Computed values

α-cristobalite SiO2(101) with 4.9 single silanols per nm², band of the torsion of CH3 bonded to C (mixed with the skeletal bend at N bonded to two C and Hf; 2 modes per cell) at the reacting site after the step O-H* + Hf(NEt2)4 → O-Hf(NEt2)3* + HNEt2, 1.6 nm² cell
functional: DFT (PBEsol)
remark: not checked against measurements; the product may have lower forms; less sure, as it couples to atoms that were held
IR band intensity per simulation cell (electric field along the surface normal): 0.3 km/mol